Simulation summary

Compound & Symmetry & Theory & Result & measured \\
\hline
CuScTe$_2$ & P3m1, #156 & DFT (r2SCAN) & ρ$_{calc}$ 5.82 g/cm3; E$_{hull}$ (compound itself excluded from the hull) 32 meV/atom; cohesive energy 4.01 eV atom⁻¹ & - \\
BaSrTiReO$_6$ & P4/nmm, #129 & DFT (r2SCAN) & ρ$_{calc}$ 7.32 g/cm3; E$_{hull}$ (compound itself excluded from the hull) 14 meV/atom; cohesive energy 6.19 eV atom⁻¹; total density of states (TDOS) at E$_F$ 0.09 per eV per atom & - \\
Tl$_2$Cu$_2$PdO$_4$ & I4/mmm, #139 & r²SCAN+rVV10 & ρ$_{calc}$ 7.71 g/cm3; cohesive energy 3.80 eV atom⁻¹; total density of states (TDOS) at E$_F$ 0.392 per eV per atom & - \\
BaAl$_2$ & I4$_1$/amd, #141 & DFT (r2SCAN) & ρ$_{calc}$ 3.46 g/cm3; E$_{hull}$ (compound itself excluded from the hull) 92 meV/atom; cohesive energy 3.28 eV atom⁻¹; total density of states (TDOS) at E$_F$ 0.52 per eV per atom & - \\
CaFe$_4$Sb$_{12}$ skutterudite & - & DFT (r2SCAN) & ρ$_{calc}$ 7.36 g/cm3; E$_{hull}$ (compound itself excluded from the hull) 47 meV/atom; cohesive energy 3.10 eV atom⁻¹; total density of states (TDOS) at E$_F$ 0.25 per eV per atom & - \\
chalcopyrite AgAlSe2 & I-42d & DFT (r2SCAN) & ρ$_{calc}$ 4.94 g/cm3; E$_{hull}$ (compound itself excluded from the hull) -49 meV/atom; cohesive energy 3.62 eV atom⁻¹ & density 5.07 g/cm³ (chalcopyrite, X-ray) \\
copper(I) chloride (CuCl) & Cmme, #67 & r²SCAN+rVV10 & ρ$_{calc}$ 3.91 g/cm3; E$_{hull}$ (compound itself excluded from the hull) 74 meV/atom; cohesive energy 3.28 eV atom⁻¹ & CuCl (F-43m): cohesive energy 142.7 kcal/mol; CuCl (γ, zincblende, F-43m): density 4.14 g/cm³ \\
ScFe$_4$Ga$_8$ & I4/mmm, #139 & DFT (r2SCAN) & ρ$_{calc}$ 7.32 g/cm3; E$_{hull}$ (compound itself excluded from the hull) 38 meV/atom; cohesive energy 3.71 eV atom⁻¹; total density of states (TDOS) at E$_F$ 0.46 per eV per atom & - \\
tetragonal bismuth cobaltite & - & r²SCAN+rVV10 & ρ$_{calc}$ 8.17 g/cm3; E$_{hull}$ (compound itself excluded from the hull) 52 meV/atom; cohesive energy 4.53 eV atom⁻¹ & - \\
Sc$_2$Ir$_6$B$_3$ & R$\bar{3}$m, #166 & DFT-PBE & ρ$_{calc}$ 13.42 g/cm3; E$_{hull}$ (compound itself excluded from the hull) 138 meV/atom; cohesive energy 6.94 eV atom⁻¹; total density of states (TDOS) at E$_F$ 0.49 per eV per atom & - \\
CuTaSe2 & P63mc & DFT (r2SCAN) & ρ$_{calc}$ 8.97 g/cm3; E$_{hull}$ (compound itself excluded from the hull) 105 meV/atom; cohesive energy 4.81 eV atom⁻¹ & - \\
KAsSe$_2$ & Cc, #9 & DFT-PBE & ρ$_{calc}$ 3.29 g/cm3; E$_{hull}$ (compound itself excluded from the hull) -20 meV/atom; cohesive energy 2.90 eV atom⁻¹ & - \\
MgHfO3 & R3c & DFT-PBE & ρ$_{calc}$ 7.13 g/cm3; E$_{hull}$ (compound itself excluded from the hull) 18 meV/atom; cohesive energy 6.59 eV atom⁻¹ & - \\
SrCr$_2$O$_4$ & P2$_1$/m, #11 & r²SCAN+U & ρ$_{calc}$ 4.82 g/cm3; E$_{hull}$ (compound itself excluded from the hull) -83 meV/atom & - \\
TiVCrAl & F$\bar{4}$3m, #216 & r²SCAN+rVV10 & ρ$_{calc}$ 4.92 g/cm3; cohesive energy 4.66 eV atom⁻¹ & - \\
yttrium metaborate (YB$_3$O$_6$) & Cc, #9 & DFT (r2SCAN) & ρ$_{calc}$ 4.44 g/cm3; cohesive energy 6.84 eV atom⁻¹ & - \\